Calculated properties

crystal, space group, system, theory, remark, result
Bi2TiO5, Cmc21, "(110) surface, ending in Bi over O, from the bulk band edges", r2SCAN meta-GGA, -, electron affinity χ 2.63 eV
MgZn2Te3, Cc, "Zn on Te's site, site 4a at 0.37 0.24 0.63", HSE06 hybrid DFT, -, (2+/+) CTL above the VBM 1.05 eV; (2+/+) CTL below the CBM 1.54 eV; (+/0) CTL above the VBM 1.07 eV; (+/0) CTL below the CBM 1.51 eV; (0/−) CTL above the VBM 1.75 eV; (0/−) CTL below the CBM 0.83 eV
Ge3F8, P21/c, self-trapped hole, r2SCAN+rVV10, -, polaron self-trapping energy 1.51 eV; energy level above the valence band maximum 3.51 eV; structural distortion energy ΔE_dist 2.00 eV; migration barrier 0.57 eV
BaGeO9Si3, "P-6c2, no. 188", Al_Ge, r2SCAN with HSE06 band edges, further charges may be stable, (0/−) CTL above the VBM 1.70 eV; (0/−) CTL below the CBM 4.30 eV
AgCd2GaSe4(110) surface, "I-42m, no. 121", "Se termination above 2 Cd, from the bulk band edges", r2SCAN+rVV10, -, electron affinity χ 4.95 eV
CaF8LiU(110) surface, "I-4, no. 82", "F termination above Ca, from the bulk band edges", HSE06 hybrid DFT, -, IP 8.93 eV
Y0.75Lu0.25NiO3, "Pnma, no. 62", random mixed crystal, r2SCAN+U, -, site-averaged size of the atomic-sphere spin moment on nickel 1.15 Bohr magnetons; site-averaged size of the atomic-sphere spin moment on oxygen 0.06 Bohr magnetons
ordered Mg0.5Cd0.5S(112) surface, "P-4m2, no. 115", "MgCdS2 termination above MgCdS2, from the bulk band edges", r2SCAN meta-GGA, -, IP 6.54 eV
Sc2Zn3, Cmcm, "(001) surface, ending in Sc2Zn3 over Sc2Zn3", r2SCAN meta-GGA, -, E_vac − E_F 4.00 eV
zinc blende Si0.5Ge0.5, "F-43m, no. 216", "P_Ge–As_Si complex, an ordered alloy", r2SCAN meta-GGA, As_Si–P_Ge can rearrange into a lower defect, (+/0) CTL above the VBM 0.37 eV
Bi2O2Te0.25Se0.75, I4/mmm, random alloy, r2SCAN meta-GGA, -, E_form -1.02 eV per atom
Ba6SrZr(BO3)6, R-3, "(02-21) surface, ending in B over O, from the bulk band edges", r2SCAN meta-GGA, -, electron affinity χ 0.44 eV